When the v_Sb–v_Ga center in GaSb (charge -2, atom: Ga with 3 Sb at 2.61 to 2.62 Å, 3.2 Å from the defect) is calculated with r²SCAN ΔSCF (remark: such values missed their lab check, which had only other elements; one k-point can split like atoms by about 0.3 eV), the initial-state contribution to the Ga 2p core-level shift relative to the perfect crystal is 0.25 eV.